Simulation summary

[PBEsol on HSE06 geometries] diamond cubic Si in Fd-3m, Zn on Si's site, charge 0, spin 1, about C3v symmetry, nucleus: Si with 4 Si at 2.34 to 2.36 Å, 3.81 Å from the atom with the most spin, mean of 3 alike (remark: the ground state is unsure; sensitive to the k-mesh): net spin on the atom (in its Voronoi cell) = 0.017 electrons
[optB88-vdW//r2SCAN+rVV10] amorphous HfO2 with 6.7 OH/nm², reaction O-H* + SiPh(OMe)3 → O-SiPh(OMe)2* + MeOH (SiPh(OMe)3 = trimethoxy(phenyl)silane), 1.19 nm² cell (remark: r2SCAN+rVV10 missed its lab check on barriers; one patch of a glass that a learned potential made; the saddle covers only part of the step): transition-state energy (relative to the separated reactants) = -0.95 eV
[HSE06 ΔSCF on r2SCAN+rVV10 geometries] bare β-Si3N4(0001), N atom (bonded to 2 C and Hf) of intact adsorbed Hf(NMe2)4, coverage 0.67 per nm² (remark: its lab check passed, but had no case like this; the surface is metastable, as it has a lower form; partly dissociated, with a bond stretched by over 18%): core-level N 1s binding energy (from the vacuum level of the adsorbate-free surface, calibrated to one measured line) = 403.39 eV, core-level N 1s binding-energy shift (relative to the substrate's own line) = 0.73 eV
[detailed balance with unit sticking on r2SCAN+rVV10//rev-vdW-DF2] Mo2N(001) slab (β phase, Mo/N termination) with MoF3 adsorbed (remark: the same calculation in rev-vdW-DF2 missed its lab check on binding energies): log10 of the desorption rate constant in s⁻¹ (200 °C) = -32.7, log10 of the desorption rate constant in s⁻¹ (300 °C) = -23.7, log10 of the desorption rate constant in s⁻¹ (400 °C) = -17.5
[ωB97X-D3(BJ)] encounter complex of Si(OCH3)3(CH2CH2CH3) and Si(OH)(NH2)3 on the gas-phase pathway to Si(NH2)3(OSi(OCH3)2(CH2CH2CH3)) and CH3OH, singlet; second reactant: a molecular model of a silanol on nitride; surface modeled: silicon nitride: H-O distance (bond that the reaction forms) = 1.94 Å, H-O Mayer bond order (bond that the reaction forms) = 0.04
[LAK on r2SCAN geometries] In-doped Ge (Fd-3m, 3.4×10²⁰ cm⁻³, 0.781 at.% substitutional In), periodic array of neutral dopants, at the undoped r2SCAN lattice, no spin-orbit coupling, conduction band edge taken at L (remark: the same calculation in HSE06 missed its lab check): rise of the absorption edge (undoped host with as many holes in rigid bands) = 0.406 eV, optical effective mass (undoped host with as many holes in rigid bands) = 0.279 m_e, unscreened plasma energy (undoped host with as many holes in rigid bands) = 1.30 eV
[GGA-PBEsol] tetragonal (P42/nmc) HfO2 with Gd on 6.25% of the cation sites and compensating vacancies on 1.56% of the O sites, clamped to the polar phase's (111) plane at -2% biaxial strain, in its own lowest orientation, one quasi-random Hf30Gd2O63 cell (remark: not checked against measurements; the tetragonal cell is distorted, and is tetragonal only on average): mean optical permittivity = 5.00
[RPBE//r2SCAN+rVV10] MgO(100) surface without adsorbates, reaction MoO2Cl2 → MoO2Cl* + Cl* (dissociative adsorption), 1.41 nm² cell (remark: not checked against measurements): adsorption energy before reaction (negative if bound) = -0.45 eV